Formula; Case; Theory; Remark; Result
perovskite SrTiO3 with 2 Hf for Ti in 8 formula units; one quasi-random cell, stress-free, space group Cc; r²SCAN+rVV10; "not checked against measurements; functionals give different space groups"; "average bond length at the Sr sites 2.721 Å; minimum bond length around Sr 2.475 Å; effective coordination number (ECoN) of Sr 10.4; maximum Sr displacement from the ideal position 0.16 Å; average bond length at the Hf sites 2.051 Å; minimum bond length around Hf 2.019 Å"
perovskite SrTiO₃ with 1 Sr replaced by La and 1 O by N in a supercell of 4 formula units; lowest arrangement found, stress-free, space group P1; r²SCAN+rVV10; not checked against measurements; "average bond length at the Sr sites 2.724 Å; minimum bond length around Sr 2.535 Å; effective coordination number (ECoN) of Sr 10.8; maximum Sr displacement from the ideal position 0.05 Å; average bond length at the La sites 2.655 Å; minimum bond length around La 2.512 Å"
perovskite-phase SrTiO₃ with 1 zinc substituted for titanium and 1 oxygen vacancy for every 8 formula units; lowest arrangement found, stress-free, space group P1; r²SCAN+rVV10; "not checked against measurements; its symmetry isn't settled"; "average bond length at the Sr sites 2.741 Å; minimum bond length around Sr 2.612 Å; effective coordination number (ECoN) of Sr 11.2; maximum Sr displacement from the ideal position 0.08 Å; average bond length at the Ti sites 1.939 Å; minimum bond length around Ti 1.743 Å"
perovskite SrTiO₃ with 1 Sr replaced by La and 1 Ti by Al in a supercell of 4 formula units; lowest arrangement found, (001) film at +1% biaxial strain, space group P1; r²SCAN+rVV10; "not checked against measurements; for one orientation of the dopants"; "average bond length at the Sr sites 2.730 Å; minimum bond length around Sr 2.573 Å; effective coordination number (ECoN) of Sr 11.3; maximum Sr displacement from the ideal position 0.07 Å; average bond length at the La sites 2.674 Å; minimum bond length around La 2.554 Å"
perovskite SrTiO3 with 1 In for Ti and 1 Ta for Ti in 4 formula units; lowest arrangement found, stress-free, space group P1; r²SCAN+rVV10; not checked against measurements; "average bond length at the Sr sites 2.722 Å; minimum bond length around Sr 2.509 Å; effective coordination number (ECoN) of Sr 10.0; maximum Sr displacement from the ideal position 0.13 Å; average bond length at the Ti sites 1.950 Å; minimum bond length around Ti 1.878 Å"
Ruddlesden-Popper Sr3Ti2O7; (001) film clamped to the lattice of SrMoO3, space group Fmm2; r²SCAN+rVV10; "not checked against measurements; functionals give different space groups"; "average bond length at the Sr sites 2.700 Å; minimum bond length around Sr 2.458 Å; effective coordination number (ECoN) of Sr 9.6; maximum Sr displacement from the ideal position 0.08 Å; average bond length at the Ti sites 1.960 Å; minimum bond length around Ti 1.917 Å"
perovskite-type SrTiO₃/CaTiO₃ superlattice with (111) interfaces; 2 and 2 cation planes in turn, stress-free, space group P1; r²SCAN+rVV10; not checked against measurements; "average bond length at the Sr sites 2.665 Å; minimum bond length around Sr 2.488 Å; effective coordination number (ECoN) of Sr 10.2; maximum Sr displacement from the ideal position 0.09 Å; average bond length at the Ca sites 2.545 Å; minimum bond length around Ca 2.376 Å"